Computed values

We ran r2SCAN meta-GGA on In3S2Se2 (space group Imma) (remark: doubtful: the cell and its end members may not have kept one structure) and found that its energy relative to the composition-weighted average of In3S4 and In3Se4 in their Fd-3m forms is 5.418 meV/atom.